Simulation summary

## rhombohedral PtTe in R-3m, rhombohedral, -1.6% biaxial strain parallel to (0001)
OFR2 results
electronic density of states near the Fermi level (within about 0.2 eV): 0.464 states/eV per atom
Fermi-surface average of vF: 7.859 10⁵ m/s

## rhombohedral V3Mo3Sn2 in R32, rhombohedral
r2SCAN meta-GGA results
electronic density of states near the Fermi level (within about 0.2 eV): 0.457 states/eV per atom

## tetragonal Ti4IrAu in P4/mmm, tetragonal
DFT (PBEsol) results
electronic density of states near the Fermi level (within about 0.2 eV): 0.498 states/eV per atom
VRH shear modulus G: 73.32 GPa
Hill Young's modulus EH: 192.0 GPa
second-order elastic constant C11: 276.3 GPa
second-order elastic constant C12: 105.4 GPa
second-order elastic constant C13: 143.5 GPa

## rhombohedral WRu3Si4 in R3, rhombohedral, [11-20]–[1-100] shear strain: +2.25%
GAM results
electronic density of states near the Fermi level (within about 0.2 eV): 0.535 states/eV per atom
strain-induced change in total energy: 3.120 meV per atom
shear component of the stress tensor: 3.443 GPa